According to DFT (r2SCAN), Ba3GeO in R-3c has a net magnetic moment μ of 0.00 μB/atom.